DFT results

| crystal | system | theory | remark | result |
|---|---|---|---|---|
| interstitial oxygen in amorphous indium gallium oxide (In:Ga = 2:1) | site relaxing to a peroxide at q = 0, first O: d(O–Ga) = 1.96, 2.23 Å, second O: d(O–Ga) = 1.96 Å, d(O–In) = 2.28 Å | HISS | a learned potential made the glass; not checked against measurements, and a related check on crystals missed; a single hole may be bound too weakly; one site in one model | effective electron correlation energy (U) -0.45 eV |
| V_O near the interface of an amorphous Al2O3 layer on bixbyite In2O3(001) | z = 0.1 Å into a-Al2O3 (z = 0 at interface 1), bonding neighbors: 2 Al, 2 In | HISS | one site in one model; a nearby site is lower; a lower state of another sort isn't counted; includes a wider rearrangement of the stack; not converged with the cell's size; a lower structure may be missing; the same calculation in HSE06 missed its lab check | effective correlation energy U (negative for negative-U behavior), charge state +1 -0.43 eV |
| an N vacancy near the interface of amorphous Al2O3 on amorphous Si3N4 | 0.2 Å into the amorphous Si3N4 from interface 2, at a site bonded to 2 Al + 2 Si | r2SCAN | one site in one model; the defect moves or rebonds away from this site; includes a wider rearrangement of the stack; not converged with the cell's size; the same calculation in HSE06 missed its lab check | effective correlation energy U (negative for negative-U behavior), charge state +2 -1.93 eV |
| single N-for-O substitution in amorphous-phase InGaZnO4 | O site, d(O–Ga) = 1.88, 1.96 Å, d(O–Zn) = 2.08 Å and d(O–In) = 2.28 Å in the defect-free cell | HSE06 | a learned potential made the glass; not checked against measurements, and a related check on crystals missed; a single hole may be bound too weakly; one site in one model | effective electron correlation energy (U) -0.77 eV |
| substitutional N on the O site in amorphous In-Zn-O (In:Zn = 1:3) | O site, d(O–Zn) = 1.96, 1.96, 1.99 Å and d(O–In) = 2.18 Å in the defect-free cell | HSE06 | a learned potential made the glass; not checked against measurements, and a related check on crystals missed; a single hole may be bound too weakly; one site in one model; may include the glass's own relaxation | effective electron correlation energy (U) 0.26 eV |
| O_i defect in amorphous In-Ga-Zn oxide, cation ratio In:Ga:Zn = 3:2:1 | site hosting a peroxo group at defect charge 0, one O bound to two In (2.13, 2.27 Å) and the other to three In (2.23, 2.25, 2.34 Å) | r2SCAN | a learned potential made the glass; not checked against measurements, and a related check on crystals missed; a single hole may be bound too weakly; one site in one model | effective electron correlation energy (U) -0.20 eV |
| V_Si near the fully strained Si0.75Ge0.25/Si(001) heterointerface | 7.6 Å into Si0.75Ge0.25 from interface no. 1, site having 1 Ge and 3 Si atoms as bonding partners | HISS | one site in one model; the same calculation in HSE06 missed its lab check | effective correlation energy U (negative for negative-U behavior), charge state +1 0.25 eV; effective correlation energy U (negative for negative-U behavior), charge state 0 0.61 eV; effective correlation energy U (negative for negative-U behavior), charge state -1 0.32 eV |
| N on O's site in amorphous In-Ga-Zn oxide (In:Ga:Zn = 1:1:2) | at an O site originally bonded to In at 2.04 Å, Zn at 2.07 Å, Zn at 2.10 Å, In at 2.17 Å | HSE06 | a learned potential made the glass; not checked against measurements, and a related check on crystals missed; a single hole may be bound too weakly; one site in one model | effective electron correlation energy (U) -0.42 eV |
| peroxide-type STH defect (q = +2) in a-InGaZnO (In/Ga/Zn = 3/1/2) | within a few Å of a VBM O site, initial bond lengths: O–Zn 1.96 Å, O–In 2.05 and 2.07 Å | HSE06 | a learned potential made the glass; not checked against measurements, and a related check on crystals missed; a single hole may be bound too weakly; one site in one model | effective electron correlation energy (U) -0.51 eV |
| near-interface hydrogen interstitial in HfO2/SiO2/strained Si0.5Ge0.5(001) (lattice-matched in plane to Si) | 0.3 Å into the Si0.5Ge0.5 from interface 1, the upper (001) face of Si0.5Ge0.5 against SiO2, bonded to 1 Ge + 1 Si at charge +1, bonded to 1 Si at charge -1 | r2SCAN | one site in one model; a lower state of another sort isn't counted; the same calculation in HSE06 missed its lab check | effective correlation energy U (negative for negative-U behavior), charge state 0 -0.16 eV |
| SiO2 on fully strained Si0.5Ge0.5(001) (a∥ = a_Si) | Si dangling bond (backed by two Si and one Ge, a model of the Pb1 centre) near the interface, z = 1.0 Å into Si0.5Ge0.5, with z = 0 at interface 1 | HISS | one site in one model; the same calculation in HSE06 failed its lab check on Si and SiC | effective correlation energy U (negative for negative-U behavior), charge state 0 1.11 eV |
| V_O near the interfaces of SiO2 on the two polar faces of 4H-SiC | 0.7 Å into the amorphous SiO2 from interface 2, the C face, (000-1), of 4H-SiC against SiO2, at a site bonded to 1 C + 1 Si | HSE06 | one site in one model; the defect moves or rebonds away from this site; this method missed its lab check | effective correlation energy U (negative for negative-U behavior), charge state -1 -0.72 eV |
| O-vacancy defect near the interface between SiO2 and Si(110) | site in the amorphous SiO2 film, 4.7 Å off interface 2, CN = 2 (Si) | HSE06 | one site in one model; this method missed its lab check | effective correlation energy U (negative for negative-U behavior), charge state +1 -3.09 eV |
| interstitial O in amorphous Ga-Zn oxide (Ga:Zn = 1:5) | at a site where it rests at charge 0 as a peroxide ion, with O bonded to Zn at 1.93 Å, Zn at 2.08 Å, and O bonded to Zn at 1.94 Å, Zn at 1.98 Å | r2SCAN | a learned potential made the glass; not checked against measurements, and a related check on crystals missed; a single hole may be bound too weakly; one site in one model; includes a lasting rearrangement of the glass; a lower form of another sort isn't counted; the holes would rather be in the valence band | effective electron correlation energy (U) -1.01 eV |
| interstitial O2 in amorphous Ga-Zn-O (Ga:Zn = 2:1) | void-adjacent site where it sits as triplet O2 in charge state 0, neither O bonded to a metal | DD-PBE0 | a learned potential made the glass; not checked against measurements, and a related check on crystals missed; one site in one model | effective electron correlation energy (U) -0.16 eV |
| O_i defect in amorphous In-Ga-Zn oxide, cation ratio In:Ga:Zn = 1:3:6 | at the position where it settles into a peroxide moiety at charge 0, one O bridging Zn atoms at 1.96 and 1.98 Å, the other bridging Zn atoms at 2.01 and 2.07 Å | HSE06 (relaxed in HSE06) | a learned potential made the glass; not checked against measurements, and a related check on crystals missed; one site in one model; includes a lasting rearrangement of the glass | effective electron correlation energy (U) -0.43 eV |
| V_N near the interface of coherently strained Al0.25Ga0.75N on GaN(0001) | 1.6 Å into the Al0.25Ga0.75N from interface 2, the N face, (000-1), of GaN against Al0.25Ga0.75N, at a site bonded to 1 Al + 3 Ga | TASK | one site in one model; the same calculation in HSE06 missed its lab check | effective correlation energy U (negative for negative-U behavior), charge state +2 -0.19 eV; effective correlation energy U (negative for negative-U behavior), charge state +1 2.90 eV; effective correlation energy U (negative for negative-U behavior), charge state 0 0.15 eV |
| self-trapped holes (a peroxide at charge +2) in amorphous In-Ga oxide (In:Ga = 3:1) | on atoms within a few Å of an O site at the top of the valence band, originally bonded to Ga at 2.03 Å, In at 2.08 Å, In at 2.08 Å | r2SCAN | a learned potential made the glass; not checked against measurements, and a related check on crystals missed; a single hole may be bound too weakly; one site in one model | effective electron correlation energy (U) -0.34 eV |
| an interstitial O2 molecule in amorphous In-Zn oxide (In:Zn = 5:1) | at a site beside a void where it rests at charge 0 as a triplet O2 molecule, with O bonded to In at 2.64 Å, and O bonded to In at 2.47 Å | HISS | a learned potential made the glass; not checked against measurements, and a related check on crystals missed; one site in one model; includes a lasting rearrangement of the glass | effective electron correlation energy (U) 0.87 eV |
| N_O in amorphous In-Ga-Zn-O (In:Ga:Zn = 5:1:3) | O site, d(O–Zn) = 1.91, 1.98 Å and d(O–In) = 2.16, 2.23 Å in the pristine structure | HSE06 (relaxed in HSE06) | a learned potential made the glass; not checked against measurements, and a related check on crystals missed; one site in one model | effective electron correlation energy (U) -0.64 eV |
| an interstitial O2 molecule in amorphous In-Ga-Zn oxide (In:Ga:Zn = 10:1:1) | at a site beside a void where it rests at charge 0 as a triplet O2 molecule, with O bonded to no metal, and O bonded to In at 2.43 Å | HSE06 | a learned potential made the glass; not checked against measurements, and a related check on crystals missed; one site in one model | effective electron correlation energy (U) 0.32 eV |
| vacant Si site near the interface between a SiO2 overlayer and Si0.75Ge0.25(001) constrained to the in-plane lattice of Si | depth 2.0 Å in Si0.75Ge0.25 from interface 2, 4 Si nearest neighbours | TASK | one site in one model; the defect moves or rebonds away from this site; includes a wider rearrangement of the stack; not converged with the cell's size; the same calculation in HSE06 missed its lab check | effective correlation energy U (negative for negative-U behavior), charge state -1 0.15 eV |
| Ga on As's site near the interface of pseudomorphic Al0.25Ga0.75As on GaAs(001) | 4.9 Å into Al0.25Ga0.75As from interface no. 1, site having 1 Al and 3 Ga atoms as bonding partners | HSE06 | one site in one model; this method missed its lab check | effective correlation energy U (negative for negative-U behavior), charge state 0 0.38 eV; effective correlation energy U (negative for negative-U behavior), charge state -1 0.37 eV |
| N_O in amorphous In-Ga-Zn-O (In:Ga:Zn = 1:4:1) | at the oxygen site bound to gallium at 1.81 and 1.91 Å and to indium at 2.12 Å before defect formation | DD-PBE0 | a learned potential made the glass; not checked against measurements, and a related check on crystals missed; a single hole may be bound too weakly; one site in one model | effective electron correlation energy (U) -0.20 eV |
| O-vacancy defect near the interface between SiO2 and GaN(1-100) | z = 0.7 Å into a-SiO2 (z = 0 at interface 2), bonding neighbors: 1 Ga, 1 Si | HISS | one site in one model; not converged with the cell's size; the same calculation in HSE06 missed its lab check | effective correlation energy U (negative for negative-U behavior), charge state +1 -0.81 eV |
| interstitial oxygen in amorphous indium zinc oxide (In:Zn = 2:1) | at a site where it rests at charge 0 as a peroxide ion, with O bonded to Zn at 2.03 Å, In at 2.18 Å, Zn at 2.44 Å, and O bonded to Zn at 2.09 Å, In at 2.28 Å, In at 2.56 Å | DD-PBE0 | a learned potential made the glass; not checked against measurements, and a related check on crystals missed; a single hole may be bound too weakly; one site in one model | effective electron correlation energy (U) -0.87 eV |
| interstitial O in amorphous In-Ga-Zn oxide (In:Ga:Zn = 2:1:1) | at a site where it rests at charge 0 as a peroxide ion, with O bonded to Zn at 2.09 Å, Zn at 2.13 Å, In at 2.36 Å, and O bonded to Ga at 1.95 Å, Zn at 2.08 Å, In at 2.36 Å | HISS | a learned potential made the glass; not checked against measurements, and a related check on crystals missed; a single hole may be bound too weakly; one site in one model; includes a lasting rearrangement of the glass | effective electron correlation energy (U) -1.47 eV |
| self-trapped holes (peroxide, charge state +2) in amorphous Ga-Zn-O (Ga:Zn = 1:1) | on atoms within a few Å of an O site at the top of the valence band, originally bonded to Zn at 1.86 Å, Ga at 1.97 Å, Zn at 2.01 Å, Zn at 2.01 Å | HISS | a learned potential made the glass; not checked against measurements, and a related check on crystals missed; a single hole may be bound too weakly; one site in one model | effective electron correlation energy (U) -0.90 eV |
| vacant O site near the boundary between non-crystalline SiO2 and non-crystalline InGaZnO4 | site with 1 Ga, 1 In and 1 Zn neighbors in amorphous InGaZnO4, 3.1 Å away from interface 2 | TASK | one site in one model; not converged with the cell's size; a lower structure may be missing; the same calculation in HSE06 missed its lab check | effective correlation energy U (negative for negative-U behavior), charge state +1 0.02 eV |
| an interstitial O2 molecule in amorphous In-Ga oxide (In:Ga = 1:1) | at a site beside a void where it rests at charge 0 as a triplet O2 molecule, with O bonded to no metal, and O bonded to no metal | HSE06 (relaxed in HSE06) | a learned potential made the glass; not checked against measurements, and a related check on crystals missed; one site in one model | effective electron correlation energy (U) 0.10 eV |
| interstitial O near the interface of amorphous HfO2 on amorphous InGaZn4O7 | 1.2 Å into the amorphous HfO2 from interface 1, bonded to 2 O at charge +2, bonded to 2 Hf + 1 Zn at charge -2 | r2SCAN | one site in one model; the defect moves or rebonds away from this site; the same calculation in HSE06 missed its lab check | effective correlation energy U (negative for negative-U behavior), charge state 0 1.30 eV |
| self-trapped holes (a peroxide at charge +2) in amorphous Ga-Zn oxide (Ga:Zn = 5:1) | on atoms within a few Å of an O site at the top of the valence band, originally bonded to Ga at 1.75 Å, Ga at 1.79 Å | r2SCAN | a learned potential made the glass; not checked against measurements, and a related check on crystals missed; a single hole may be bound too weakly; one site in one model; the holes would rather be in the valence band | effective electron correlation energy (U) -0.04 eV |